Simulation summary

1. Tl₂Cr₄O₉ (space group P-3c1, #165): PBE+U ΔE_f -1.85 eV atom⁻¹
2. GeSiCSn (space group Pmm2, #25): r2SCAN meta-GGA density of electronic states g(E) within roughly 0.2 eV on either side of the Fermi level 0.289 states/eV per atom, ⟨v_F⟩ 8.179 10⁵ m/s
3. Li₃Cd (space group Fm-3m, #225), uniaxially strained by +1.5% along [111]: DFT (PBEsol) a-axis length 6.583 Å, crystallographic density D_x 3.102 g/cm³, mean nearest-neighbor separation 2.838 Å, minimum first-shell coordination distance d_min of Li 2.838 Å, longest Li bond length in the first coordination shell 2.890 Å, average lateral strain -0.343 %
4. Si3Ge3N8 (space group Pm), -2.25% biaxial strain in the (001) plane, other dimensions held: PBEsol+D3(BJ) calculated band gap 3.68 eV
5. CaEuAl₈ (space group Cmmm, #65): DFT (PBE) crystallographic density D_x 3.202 g/cm³, mean nearest-neighbor separation 2.745 Å, a-axis length 6.149 Å, unit-cell edge length b 11.26 Å, unit-cell parameter c 6.112 Å, mean distance d_avg of the 16 nearest atoms from the Ca site 3.437 Å
6. ordered Ge₀.₅Si₀.₅O₂ (space group P321, #150): MACE-MPA-0 (machine-learned potential) mean atomic volume 17.4 Å3/atom
7. Au₃AgIn (space group P3m1, #156), -2% isotropic strain within the (0001) plane: PBE+D3 (remark: doubtful) elastic strain energy 4.335 meV atom⁻¹
8. HfZrTi2O8 (space group Cm), +3.38% shear strain between [010] and [100]: PBE0 calculated band gap 5.21 eV
9. SiO2 (space group Ama2), +1% biaxial strain in the (100) plane: DFT-LDA hole effective mass (harmonic mean over directions) 3.588 m₀
10. ordered Hf₀.₅Ti₀.₅O₂ (space group Pmmm, #47): r2SCAN meta-GGA a-axis length 3.098 Å, unit-cell edge length b 6.649 Å, unit-cell parameter c 6.685 Å, crystallographic density D_x 7.002 g/cm³, mean nearest-neighbor separation 2.001 Å, minimum first-shell coordination distance d_min of Ti 1.964 Å [expt.: Hf0.5Ti0.5O2 (Pbcn): density = 7.21 g/cm³]
11. Pb₂NbSnO₆ (space group P4/mmm, #123): DFT (PBE) mean atomic volume 14.3 Å3/atom
12. In4AsSb3 (space group P-43m), on the lattice of Ga4AsSb3: HSE06 hybrid DFT calculated band gap 0.86 eV
13. W2S3Se (space group P3m1): PET-OMat-S (machine-learned potential) (remark: doubtful: it includes the strain energy of another functional's geometry) ΔE_f -0.72 eV atom⁻¹
14. Mg2TiMnO6 (space group P4/mmm): PET-OMat-S (machine-learned potential) (remark: not the ground state; without LO-TO splitting) highest optical phonon frequency at Γ 779 1/cm
15. Ba₂SrTi₃O₉ (space group Cm, #8), -1% isotropic strain within the (001) plane: MACE-MPA-0+D3(BJ) (machine-learned potential) elastic strain energy 2.490 meV atom⁻¹, direction-averaged in-plane stress σ_ip (positive for tension) -3.216 GPa
16. HfPtS₄ (space group P2/m, #10), +1.6% isotropic strain within the (100) plane: PBE+D3(BJ) longest Pt bond length in the first coordination shell 2.441 Å, relative change in the (100) interplanar spacing -1.410 %